{"compound": "Ti3V2O9", "space_group": "C2/c", "method": "r2SCAN+U", "mean linear thermal expansion at 300 K in the full quasi-harmonic approximation by r2SCAN+U [10⁻⁶/K]": 6.9, "share of the positive part of the expansion at 300 K that modes with a negative Grüneisen parameter cancel, by r2SCAN+U [%]": 1}